Simulation summary

DFT-PBEsol predicts that wurtzite AlN with In on 33.3% of the cation sites (stress-free, one quasi-random Al32In16N48 cell, uniform polarization reversal through the layered hexagonal structure) (remark: not checked against measurements) has a barrier height for polarization switching of 317.4 meV per formula unit, an energy difference between the reversed and initial states at fixed dopant positions of -0.2 meV per formula unit and a ½ΔP on switching, c-axis component of 125.5 μC cm⁻².
DFT-PBEsol gives polar orthorhombic (Pca21) ZrO2 with Gd on 6.25% of the cation sites and compensating vacancies on 1.56% of the O sites ((111) film at +2% biaxial strain, one quasi-random Zr30Gd2O63 cell, uniform polarization reversal through the tetragonal structure) (remark: not checked against measurements; the tetragonal structure is distorted) a barrier height for polarization switching of 16.9 meV per formula unit, an energy difference between the reversed and initial states at fixed dopant positions of 7.7 meV per formula unit and a ½ΔP on switching, c-axis component of 42.8 μC cm⁻².
DFT (LDA) predicts that ZrO2:Ge in the polar orthorhombic phase at 6.25% cation substitution, the dopants filling adjacent (010) cation planes in turn (stress-free, Zr30Ge2O64 cell, uniform polarization reversal with the polar and spacer layers swapping roles) (remark: not checked against measurements) has a barrier height for polarization switching of 6.2 meV per formula unit, an energy difference between the reversed and initial states at fixed dopant positions of 0.0 meV per formula unit and a ½ΔP on switching, c-axis component of 46.4 μC cm⁻².
DFT-PBEsol predicts that polar orthorhombic (Pca21) HfO2 with Dy on 12.5% of the cation sites and compensating vacancies on 3.12% of the O sites (stress-free, one quasi-random Hf28Dy4O62 cell, lowest unconstrained path found for polarization reversal in 32 formula units) (remark: not checked against measurements) has a barrier height for polarization switching of 34.7 meV per formula unit.
HSE06 on r²SCAN+rVV10 geometries gives polar orthorhombic (Pca21) ZrO2 with Ba on 3.12% of the cation sites and compensating vacancies on 1.56% of the O sites ((111) film at +3% biaxial strain, one quasi-random Zr31BaO63 cell, uniform polarization reversal with oxygen crossing the cation planes, through Pbcm) (remark: not checked against measurements) a barrier height for polarization switching of 177.8 meV per formula unit.
DFT-PBEsol gives wurtzite ZnO doped with 8.33% Be on the cation sites (stress-free, one quasi-random Zn44Be4O48 cell, uniform polarization reversal through the layered hexagonal structure) (remark: not checked against measurements) a barrier height for polarization switching of 148.8 meV per formula unit, an energy difference between the reversed and initial states at fixed dopant positions of 0.0 meV per formula unit and a ½ΔP on switching, c-axis component of 88.1 μC cm⁻².
HSE06 on r²SCAN+rVV10 geometries gives ZrO2 (polar orthorhombic, No. 29) doped with In and Ta on 3.12% and 3.12% of the cation sites respectively (stress-free, one quasi-random Zr30InTaO64 cell, uniform polarization reversal with the polar and spacer layers swapping roles) (remark: not checked against measurements; the band's highest image may be no saddle; may be too low, as this method's own top may lie elsewhere; another path to the same state is lower) a barrier height for polarization switching of 28.1 meV per formula unit.
DFT-PBEsol gives Ce-alloyed polar Pca2₁ HfO2 with Ce on 9.38% of cation sites (stress-free, one quasi-random Hf29Ce3O64 cell, uniform polarization reversal through the tetragonal structure) (remark: not checked against measurements) a barrier height for polarization switching of 56.6 meV per formula unit, an energy difference between the reversed and initial states at fixed dopant positions of 3.0 meV per formula unit and a ½ΔP on switching, c-axis component of 50.3 μC cm⁻².
DFT-PBEsol gives charge-compensated Y/Ti co-doped polar orthorhombic HfO2 (Pca2_1) with Y on 6.25% and Ti on 3.12% of cation sites and vacancies on 1.56% of O sites (stress-free, one quasi-random Hf29Y2TiO63 cell, uniform polarization reversal through the tetragonal structure) (remark: not checked against measurements; the tetragonal structure is distorted) a barrier height for polarization switching of 46.7 meV per formula unit, an energy difference between the reversed and initial states at fixed dopant positions of 1.7 meV per formula unit and a ½ΔP on switching, c-axis component of 49.5 μC cm⁻².
HSE06 on r²SCAN+rVV10 geometries predicts that wurtzite AlN doped with 16.7% Nd on the cation sites (stress-free, one quasi-random Al40Nd8N48 cell, lowest unconstrained path found for polarization reversal in 48 formula units) (remark: not checked against measurements; the saddle is unconfirmed) has a barrier height for polarization switching of 56.7 meV per formula unit.
DFT-PBEsol gives polar orthorhombic (Pca21) HfO2 ((111) film at +3% biaxial strain, uniform polarization reversal through the tetragonal structure) (remark: not checked against measurements; the tetragonal structure is no minimum here, so the path may pass by others) a barrier height for polarization switching of 48.2 meV per formula unit and a ½ΔP on switching, c-axis component of 45.0 μC cm⁻².
HSE06 on r²SCAN+rVV10 geometries gives charge-compensated Y/Ge co-doped polar orthorhombic Hf0.5Zr0.5O2 (Pca2_1) with Y on 6.25% and Ge on 3.12% of cation sites and vacancies on 1.56% of O sites (stress-free, one quasi-random Zr15Hf14Y2GeO63 cell, lowest unconstrained path found for polarization reversal in 32 formula units) (remark: not checked against measurements) a barrier height for polarization switching of 28.7 meV per formula unit.
DFT-r2SCAN gives polar orthorhombic (Pca21) Hf0.5Zr0.5O2 with Ge on 6.25% of the cation sites ((001) film at -1% biaxial strain, one quasi-random Hf15Zr15Ge2O64 cell, uniform polarization reversal with oxygen crossing the cation planes, through Pbcm) (remark: not checked against measurements) a barrier height for polarization switching of 168.5 meV per formula unit, an energy difference between the reversed and initial states at fixed dopant positions of 1.1 meV per formula unit and a ½ΔP on switching, c-axis component of 77.2 μC cm⁻².
r²SCAN+rVV10 gives orthorhombic (oIII, Pca2_1) HfO2 with 1.56% of its oxygen sites left vacant without charge compensation ((111) film at 0% biaxial strain, Hf32O63 cell, uniform polarization reversal with the polar and spacer layers swapping roles) (remark: not checked against measurements; another path to the same state is lower) a barrier height for polarization switching of 99.1 meV per formula unit.
HSE06 on r²SCAN+rVV10 geometries predicts that wurtzite GaN doped with 33.3% Sc on the cation sites (stress-free, one quasi-random Ga32Sc16N48 cell, uniform polarization reversal through the layered hexagonal structure) (remark: not checked against measurements) has a barrier height for polarization switching of 209.0 meV per formula unit.
r²SCAN+rVV10 gives polar orthorhombic (Pca21) Hf0.5Zr0.5O2 with Ca on 3.12% of the cation sites and compensating vacancies on 1.56% of the O sites ((001) film at +2% biaxial strain, one quasi-random Zr16Hf15CaO63 cell, uniform polarization reversal through the tetragonal structure) (remark: not checked against measurements; the tetragonal structure is no minimum here, so the path may pass by others) a barrier height for polarization switching of 48.5 meV per formula unit, an energy difference between the reversed and initial states at fixed dopant positions of 13.2 meV per formula unit and a ½ΔP on switching, c-axis component of 41.9 μC cm⁻².